With r2SCAN+rVV10, we obtain for wurtzite GaN doped with 8.33% Lu on the cation sites ((0001) film at +3% biaxial strain, one quasi-random Ga44Lu4N48 cell) a density of 6.312 g/cm³, an effective polar phonon frequency (perpendicular to c) of 499 cm-1 and an effective polar phonon frequency (along c) of 476 cm-1.
With rev-vdW-DF2, we obtain for the NiO adsorbate on Ni(111) (remark: this method missed its lab check) an adsorption energy (negative if bound) of -4.11 eV and a formation energy (against Ni(s), H2O(g) and H2(g)) of 1.27 eV.